a-SiO$_{2}$ surface at a coverage of 4.1 Si-CH$_{3}$ nm⁻², etch step (*O)2Si(CH3)2 + HF(g) + NH3(g) → (*O)SiF(CH3)2 + *OH + NH3(g) (HF breaking the Si-O back bond, with NH3 as the proton's relay), Si site with initial bond lengths Si-O 1.64, 1.65 Å and Si-C 1.84, 1.85 Å, breaking the 1.64 Å bond, 1.45 nm² cell / HSE06-D3(BJ)//r2SCAN+rVV10 with a CCSD(T) cluster correction (remark: not checked against measurements; one patch of a glass that a learned potential made; one site of one small amorphous model) / co-adsorption energy of both molecules before reaction (negative if bound): -1.08 eV